DFT results

| crystal | space group | theory | remark | result |
|---|---|---|---|---|
| LuCuS₂ | Pnma, No. 62 | r²SCAN | - | formation enthalpy -1.6 eV/atom |
| MgTiMo2O6 | Imm2 | HSE | - | theoretical bandgap energy 1.6 eV |
| KInF₄ | Cmc2₁, No. 36 | r²SCAN | - | magnetization M 0.0 Bohr magnetons per atom |
| LuSc₃O₆ | R3, No. 146 | HSE | - | magnetization M 0.0 Bohr magnetons per atom |
| LaYBi | I4/mmm, No. 139 | r²SCAN | - | largest site-resolved magnetic moment 0.55 μB; saturation magnetisation μ_0M_s 0.21 T; absolute spin polarisation at the Fermi level 14 %; energy by which FM order is favored over the best competing order 19 meV per magnetic atom |
| Cr2CuAu | P4/mmm | GGA-PBE | - | largest site-resolved magnetic moment 2.97 μB; saturation magnetisation μ_0M_s 0.00 T; absolute spin polarisation at the Fermi level 0.0 %; energy by which FM order is favored over the best competing order -530.5 meV per magnetic atom |
| CoC₄N₃ | R3̄c, No. 167 | r²SCAN | - | largest site-resolved magnetic moment 1.88 μB; saturation magnetisation μ_0M_s 0.27 T; energy by which FM order is favored over the best competing order 5 meV per magnetic atom |
| KRhS₂ | R3̄m, No. 166 | r2SCANh | - | theoretical bandgap energy 2.0 eV |
| half-Heusler URhSb | - | GGA-PBE | - | theoretical bandgap energy 0.0 eV |
| Eu₂AtF₃ | P3̄m1, No. 164 | r2SCAN+rVV10 | - | largest site-resolved magnetic moment 6.75 μB; saturation magnetisation μ_0M_s 1.36 T; energy by which FM order is favored over the best competing order 1 meV per magnetic atom |
| LiSc2Pt | Fm-3m | r²SCAN | - | magnetization M 0.0 Bohr magnetons per atom |
| (H₃O)Cl₃·H₂O | Cm, No. 8 | PET-MAD, harmonic (on a structure that the potential relaxed and DFT didn't) | - | lowest Γ-point optical phonon frequency from a machine-learned potential (negative if imaginary) -105 1/cm; maximum phonon frequency at Γ from a machine-learned interatomic potential (no NAC) 3756 1/cm; lowest cell-doubling zone-boundary phonon frequency (MLIP, imaginary modes shown as negative) -205 1/cm; MLIP minimum phonon frequency ω_min (negative if imaginary, otherwise 0) -205 1/cm; upper limit of the phonon spectrum predicted by an ML potential 3766 1/cm |
| GdO(OH) | P6₃mc, No. 186 | r2SCAN+rVV10 | - | magnetization M 0.0 Bohr magnetons per atom |
| LiMnCrO₄ | Imma, No. 74 | r2SCAN+U | - | density 4.30 g cm⁻³; energy relative to the most stable decomposition products -32 meV per atom |
| KPd₂As₂ | I4/mmm, No. 139 | r²SCAN | - | density 5.93 g cm⁻³; energy relative to the most stable decomposition products 48 meV per atom; E_coh 3.44 eV/atom; total density of states (TDOS) at E_F 0.49 per eV per atom |
| Ba2CuPdO4 | C2/m | r²SCAN | - | formation enthalpy -1.8 eV/atom |
| MnNi₆H₃ | R3, No. 146 | r²SCAN | - | magnetization M 0.6 Bohr magnetons per atom |
| Be₉B₂C₂ | P4/mmm, No. 123 | r2SCAN+rVV10 | - | volume per atom 7 Å³ per atom |
| BaMoF5 | C2/c | r2SCAN+U | - | magnetization M 0.0 Bohr magnetons per atom |
| Tl2InBr3 | Cmcm | HSE | - | theoretical E_g (direct) 2.19 eV |
| Cs3Ni2I7 | I4/mmm | r2SCAN+U | - | largest site-resolved magnetic moment 1.52 μB; saturation magnetisation μ_0M_s 0.00 T; energy by which FM order is favored over the best competing order -124 meV per magnetic atom |
| SrNiTeO₆ | P6₃, No. 173 | r2SCAN+U | - | formation enthalpy -1.6 eV/atom |
| RbSnSb | P63mc | DD-RSH-CAM with spin-orbit coupling | - | theoretical DD-RSH-CAM E_g(min. direct) − E_g(fundamental) 0.06 eV |
| NaGdF₄ | P3, No. 143 | r²SCAN | the magnetic order is undecided | largest site-resolved magnetic moment 6.89 μB; saturation magnetisation μ_0M_s 1.09 T; energy by which FM order is favored over the best competing order 0.0 meV per magnetic atom |